Formula, System, Method, Remark, Result
amorphous HfO2 on amorphous InGaZnO4, O atom (bonded to 3 Hf at 2.00 to 2.28 Å; 2.4 Å from the defect's centre; 4.5 Å into the amorphous HfO2 from the interface) at an O vacancy (charge +2; 3.7 Å into the amorphous HfO2 from the interface) in a stack, HSE06 ΔSCF, atoms' shifts narrowly missed their lab check; one small model of the interface; includes a wider rearrangement of the stack, ΔBE(O 1s) vs. the interior mean of defect-free amorphous HfO2 0.91 eV
"amorphous mixed oxide of indium, gallium and zinc in the atomic proportions 1:2:1", "O atom (of a hydroxyl; neighbours Ga at 1.89 Å (which has 5 O), Zn at 2.00 Å (4 O); H at 0.976 Å; 0.98 Å from the defect) at interstitial H (charge +1; as a hydroxyl; nearest metals Ga at 2.4 Å, Zn at 2.6 Å, Ga at 2.7 Å, Ga at 3.3 Å and In at 3.4 Å)", r2SCAN ΔSCF, "a learned potential made the glass; without the cell's charged background, about 0.2 eV higher per unit of positive charge", O 1s BE shift vs. mean O BE of the defect-free film 1.98 eV